Computed values

crystal & symmetry & system & method & result \\
\hline
C40 tantalum digermanide & - & -3% biaxial strain parallel to (10$\bar{1}$0) & DFT-PBE & near-Fermi-level density of states (DOS, window half-width ≈ 0.2 eV) 0.349 states/eV per atom; ΔE vs. the undeformed cell 37.44 meV/atom; average in-plane normal stress (+ tensile, − compressive) -12.62 GPa \\
CoTi & Pm$\bar{3}$m, No. 221 & - & DFT (LDA) & near-Fermi-level density of states (DOS, window half-width ≈ 0.2 eV) 1.349 states/eV per atom; mean Fermi velocity ⟨v$_{F}$⟩ 3.194 10⁵ m/s; maximum atom-resolved spin moment 0.000 Bohr magnetons \\